Calculated properties

DFT (PBE) gives Mg2Cd3SeTe4(010) surface [Cm] (4.6 Å thin film) an ionization energy of 5.7 eV.
DFT (PBE) predicts that NbW4(0001) surface [R-3m] (13.9 Å thin film) has a work function of 4.2 eV.